thermal ALD of TiSi on Si-terminated TiSi(210) (axes b < c < a) from Ti(N(CH3)2)4, then Si2H6, doses: 10 Pa for 2 s then 100 Pa for 10 s, with 5 s purges by a mean-field microkinetic model on optB88-vdW//rev-vdW-DF2 (worse than guessing on published processes) (remark: this model missed its lab check; growth from the precursor alone may be false; the model has no sink for the precursor's carbon, so any that stays limits growth; saturation is unsure, as dense layers rebuild the surface; no growth of TiSi, with solid C favoured; that may be false, as this functional puts deposition too far uphill) => net Si growth per cycle (100 °C) 0.00 atoms/nm², net Ti growth per cycle (100 °C) 0.00 atoms/nm²